DFT results

Cd2ZnSnF8 in Cmmm was studied in r²SCAN shifted to the HSE06 gap, where its n (E ∥ a, λ = 589 nm) equals 1.72, its refractive index n along [010] at λ = 589 nm equals 1.72 and its refractive index for 589 nm light polarised parallel to the c-axis equals 1.73.
VFr₂S₂ in Ibam was studied in r²SCAN+rVV10 shifted to the HSE06 gap, where its n (E ∥ a, λ = 589 nm) equals 2.04, its refractive index n along [010] at λ = 589 nm equals 2.06 and its refractive index for 589 nm light polarised parallel to the c-axis equals 2.54.
Within r²SCAN+rVV10 shifted to the HSE06 gap, RbCsHBr₃ in Cmcm is found to have a n (E ∥ a, λ = 589 nm) of 1.60, a refractive index n along [010] at λ = 589 nm of 1.59 and a refractive index for 589 nm light polarised parallel to the c-axis of 1.75.
Within r²SCAN+U+rVV10 shifted to the HSE06 gap, KPbFe2Cl8 in P1 is found to have a RI at 589 nm (vibration direction 45° from b) of 1.90, a refractive index n for 589 nm light polarised at 21° to the c axis of 1.97 and a refractive index at 589 nm for light polarized at 22° to a of 1.99.
SrZrF6 in R-3m was studied in r²SCAN shifted to the HSE06 gap, where its ordinary refractive index at 589 nm equals 1.52 and its refractive index for 589 nm light polarised parallel to the c-axis equals 1.55.
GaNaI₂ in P4/mmm was studied in r²SCAN+rVV10 shifted to the HSE06 gap, where its ordinary refractive index at 589 nm equals 2.83 and its refractive index for 589 nm light polarised parallel to the c-axis equals 2.90.
C₁₀H₁₂CuN₄O₆ in P1̄ was studied in r²SCAN+rVV10 shifted to the HSE06 gap, where its RI at 589 nm (vibration direction 31° from b) equals 1.62, its refractive index at 589 nm for light polarized at 25° to a equals 1.75 and its refractive index n for 589 nm light polarised at 4° to the c axis equals 1.78.
Within r²SCAN shifted to the HSE06 gap, Sc₄BaSi₅O₁₇ in P2₁/m is found to have a refractive index n along [010] at λ = 589 nm of 1.75, a refractive index n for 589 nm light polarised at 9° to the c axis of 1.77 and a n(589 nm) nearly ⊥ bc of 1.78.
BeGeBr₄ in Cmcm was studied in r²SCAN+rVV10 shifted to the HSE06 gap, where its n (E ∥ a, λ = 589 nm) equals 2.32, its refractive index n along [010] at λ = 589 nm equals 2.09 and its refractive index for 589 nm light polarised parallel to the c-axis equals 2.08.
Within r²SCAN+U shifted to the HSE06 gap, CrP₄O₁₂ in P1̄ is found to have a refractive index n for 589 nm light polarised at 32° to the c axis of 1.35, a refractive index at 589 nm for light polarized at 37° to a of 1.51 and a refractive index at 589 nm nearly normal to the ac plane of 1.66.
Ti₂ZrO₆ in P1 was studied in r²SCAN shifted to the HSE06 gap, where its refractive index n along [010] at λ = 589 nm equals 2.26, its refractive index n for 589 nm light polarised at 6° to the c axis equals 2.39 and its n(589 nm) nearly ⊥ bc equals 2.42.
Within r²SCAN shifted to the HSE06 gap + spin-orbit coupling, Bi₆MgO₁₅P₂ in C2 is found to have a n(589 nm) nearly ⊥ bc of 2.16, a refractive index n along [010] at λ = 589 nm of 2.21 and a refractive index n for 589 nm light polarised at 4° to the c axis of 2.22.
PrLa₂K₃O₆ in C2/m was studied in r²SCAN shifted to the HSE06 gap, where its index of refraction at 589 nm for light polarized perpendicular to the ab-plane equals 1.80, its refractive index n along [010] at λ = 589 nm equals 1.90 and its n (E ∥ a, λ = 589 nm) equals 1.90.
C₁₇H₁₅BrO₂S in P1̄ was studied in r²SCAN+rVV10 shifted to the HSE06 gap, where its refractive index at 589 nm for light polarized at 21° to a equals 1.62, its RI at 589 nm (vibration direction 23° from b) equals 1.96 and its refractive index n for 589 nm light polarised at 23° to the c axis equals 2.33.
InBiK₂O₄ in P2/m was studied in r²SCAN shifted to the HSE06 gap, where its index of refraction at 589 nm for light polarized perpendicular to the ab-plane equals 2.07, its refractive index n along [010] at λ = 589 nm equals 2.19 and its n (E ∥ a, λ = 589 nm) equals 2.25.
TaTiScO₆ in P4₂nm was studied in r²SCAN shifted to the HSE06 gap, where its ordinary refractive index at 589 nm equals 2.25 and its refractive index for 589 nm light polarised parallel to the c-axis equals 2.37.
Within r²SCAN+rVV10 shifted to the HSE06 gap, C₄N₄S₄Cl₂PF₆ in C2/c is found to have a refractive index n for 589 nm light polarised at 5° to the c axis of 1.67, a n(589 nm) nearly ⊥ bc of 1.53 and a refractive index n along [010] at λ = 589 nm of 4.02.
PdCs₂Se₂ in Immm was studied in r²SCAN+rVV10 shifted to the HSE06 gap, where its n (E ∥ a, λ = 589 nm) equals 3.16, its refractive index n along [010] at λ = 589 nm equals 2.59 and its refractive index for 589 nm light polarised parallel to the c-axis equals 2.17.
C₁₅H₉I₂N in P1̄ was studied in r²SCAN+rVV10 shifted to the HSE06 gap, where its RI at 589 nm (vibration direction 38° from b) equals 1.76, its refractive index at 589 nm for light polarized at 6° to a equals 2.09 and its refractive index n for 589 nm light polarised at 17° to the c axis equals 2.24.
Within r²SCAN+rVV10 shifted to the HSE06 gap, C₁₂H₁₃ClN₂OS in P1̄ is found to have a refractive index at 589 nm for light polarized at 44° to a of 1.75, a refractive index n for 589 nm light polarised at 11° to the c axis of 1.83 and a RI at 589 nm (vibration direction 48° from b) of 1.90.
Within r²SCAN+rVV10 shifted to the HSE06 gap, NpTm₃K₃S₈ in R3̄m is found to have an ordinary refractive index at 589 nm of 2.22 and a refractive index for 589 nm light polarised parallel to the c-axis of 2.05.
Within r²SCAN+U shifted to the HSE06 gap, HfNiNa₂O₄ in P2/m is found to have an index of refraction at 589 nm almost perpendicular to the ab-plane of 1.83, a refractive index n along [010] at λ = 589 nm of 1.94 and a refractive index at 589 nm for light polarized at 8° to a of 1.94.
TiYCsSe₄ in P2₁/m was studied in r²SCAN+rVV10 shifted to the HSE06 gap, where its index of refraction at 589 nm for light polarized perpendicular to the ab-plane equals 2.53, its refractive index n along [010] at λ = 589 nm equals 2.67 and its n (E ∥ a, λ = 589 nm) equals 2.73.
C7H13InO2 in P-1 was studied in r²SCAN+rVV10 shifted to the HSE06 gap, where its refractive index at 589 nm for light polarized at 17° to a equals 1.65, its refractive index n for 589 nm light polarised at 31° to the c axis equals 1.68 and its RI at 589 nm (vibration direction 15° from b) equals 1.83.